DFT results

| Compound | Space group | Method | States at the Fermi level per eV per atom of its element (Fe 3d) | States at the Fermi level per eV per atom of its element (Ir 5d) |
|---|---|---|---|---|
| Fe3Ir | P63/mmc | r²SCAN | 0.72 | 0.36 |